At the rVV10 level, 2H-NbSe2 (shear strain of +1.5% between the [1-100] and [0001] directions) shows a lowest Γ-point phonon frequency excluding acoustic modes (imaginary reported as negative) of 15.88 cm⁻¹.

According to r2SCAN, ordered Mg0.75Hg0.25Te (space group P-43m) (pressurized to 4 GPa) (remark: without LO-TO splitting) has a highest-frequency Γ mode without LO–TO splitting of 299 cm⁻¹.

According to WC, Al (space group Fm-3m) (ε = -3.6% along [111], all other strain components zero) has a resistivity–mean free path product in the basal plane of 4.915 10⁻¹⁶ Ω m² and a ρ0λ along c of 5.352 10⁻¹⁶ Ω m².

According to SevenNet-l3i5 (machine-learned potential), TiNb2Mn3 (space group P4/mmm) (+1% [100] uniaxial strain) (remark: without LO-TO splitting) has a highest-frequency Γ mode without LO–TO splitting of 292 cm⁻¹.

At the LAK level, PbSnSSe (space group P2/m) shows a calculated VBM–CBM gap of 0.49 eV.

According to PBEsol, Sc3TiIn4 (space group I4/mmm) has a bulk modulus B0 of 80 GPa.

According to PBEsol+D3(BJ), ZnGeO3 (space group R-3c) (remark: doubtful: it includes the strain energy of another functional's geometry) has a formation energy from the elements of -1.40 eV per atom.

At the r²SCAN+SOC level, TiNb2CN2 (space group I4mm) shows a cell volume per atom of 10.6 Å³/atom.

According to PBEsol, KAgO2 (space group C2/c) has a formation energy from the elements of -0.72 eV per atom.

According to HSE06, TiNi6In (space group P4/mmm) (at the lattice parameters of VNi6In) has a calculated VBM–CBM gap of 0.00 eV.

According to r2SCAN, Hf3Ge3N8 (space group R-3m) (ε_biax = +3% in the (11-20) plane) has a cell volume per atom of 12.1 Å³/atom.

At the LDA level, RhNi4Al5 (space group P4/mmm) shows a calculated VBM–CBM gap of 0.00 eV.

According to r2SCAN, Cd5S4Se (space group Cm) has a lattice parameter a of 13.90 angstrom, a b-axis lattice constant of 4.192 angstrom, a cell length c of 10.27 angstrom, a D_calc of 4.907 g/cc, an avg. NN distance rNN of 2.555 angstrom and a conventional unit cell angle β of 119.5 °.

According to MGGAC, RbK4CuO2Se (space group P4/mmm) (remark: doubtful) has a hole effective mass (harmonic mean over directions) of 3.752 m_e.

At the r2SCAN level, CsKAl2Pb2 (space group P4mm) (at the lattice parameters of CsKIn2Pb2) (remark: doubtful) shows a near-Fermi-level density of states (DOS, window half-width ≈ 0.2 eV) of 0.318 states/eV per atom.

At the r2SCAN level, Nb2V3Ni (space group R-3m) (remark: without LO-TO splitting) shows a highest-frequency Γ mode without LO–TO splitting of 353 cm⁻¹.